Calculations on the (100) face of tetragonal SnNbHf (I4/mmm, tetragonal) (film 4.0 angstroms in thickness) with r²SCAN yield a surface energy per unit area of 1.97 J/m².
With MS1, we obtain for the (100) surface of FePt4Pd4 (I4/mmm) (8.2 Å film) (remark: doubtful: it includes the strain energy of another functional's geometry) a surface energy per unit area of 2.21 J/m².